Calculated properties

Task: estimate the r²SCAN result for Al on the Ti site in hexagonal TiO2 (titania) [P6_222, #180] (sublattice concentration 1/9) (remark: doubtful: it includes the strain energy of another functional's geometry).
Answer: energy of substitution 3.4 eV

Task: estimate the r²SCAN result for Al on the Si site (site 4 of 9) in rhombohedral ordered Ge0.1Si0.9 [R3m, #160] (sublattice concentration 1/36).
Answer: energy of substitution 1.0 eV

Q: What does PBEsol give for Nb on the Ti site in rhombohedral TiVCN [R3m, #160] (sublattice concentration 1/7)?
A: The energy of substitution is 1.2 eV.

Task: estimate the PBEsol result for Sb substituting for Ge (4-fold site) in GeSi2N4 [R3m] (1 in 4) (remark: doubtful: it includes the strain energy of another functional's geometry).
Answer: energy of substitution 3.9 eV

Q: What does PBEsol give for In on the Sc site in cryolite-type ScNa3Cl6 (sublattice concentration 1/4) (remark: doubtful: it includes the strain energy of another functional's geometry)?
A: The energy of substitution is 4.1 eV.

Task: estimate the r²SCAN result for Pt on the Ru site in tetragonal lanthanum ruthenium aluminum boride LaRu2Al2B [P4/mmm, #123] (sublattice concentration 1/8) (remark: doubtful: it includes the strain energy of another functional's geometry).
Answer: energy of substitution -0.3 eV

Task: estimate the PBEsol result for Cd on the Al site (next to 8 Al and 4 W) in tetragonal intermetallic W2CoAl5 [P4/mmm, #123] (sublattice concentration 1/20).
Answer: energy of substitution 1.3 eV

Q: What does PBE give for B on the Si site in stishovite (silicon dioxide) (sublattice concentration 1/8) (remark: doubtful: it includes the strain energy of another functional's geometry)?
A: The energy of substitution is 4.8 eV.

Q: What does LDA give for Bi on the Ge site (site 4 of 6) in monoclinic Ge6Si [C2/m, #12] (sublattice concentration 1/36) (remark: doubtful: it includes the strain energy of another functional's geometry)?
A: The energy of substitution is 1.4 eV.

Task: estimate the MACE-MPA-0 (machine-learned potential) result for B substituting for C in Ti2C [C2/m] (1 in 12).
Answer: energy of substitution 1.3 eV

Task: estimate the PET-OMat-S (machine-learned potential) result for I on the Se site (site 2 of 5) in trigonal Hg2Cd4SSe5 [P3m1, #156] (sublattice concentration 1/15).
Answer: energy of substitution 0.3 eV

Q: What does PET-OMAD-S (machine-learned potential) give for Ge on the Si site in tetragonal lanthanum silicide La3Si2 [P4/mbm, #127] (sublattice concentration 1/12)?
A: The energy of substitution is -0.3 eV.

Task: estimate the PBE+D3(BJ) result for Se on the Cl site (site 2 of 4) in triclinic SbI3Cl8 [P-1, #2] (sublattice concentration 1/24).
Answer: energy of substitution 1.4 eV

Q: What does LDA give for C substituting for Ge in GeSi7 [R3] (1 in 4) (remark: doubtful: it includes the strain energy of another functional's geometry)?
A: The energy of substitution is 1.1 eV.

Task: estimate the PBEsol result for Cl substituting for C in Hf2TiCN2 [P3m1] (1 in 4) (remark: doubtful).
Answer: energy of substitution 1.8 eV

Q: What does SevenNet-0 (machine-learned potential) give for Sn on the Al site (4-fold site) in sillimanite (Al2SiO5) [Pnma, #62] (sublattice concentration 1/8)?
A: The energy of substitution is 6.0 eV.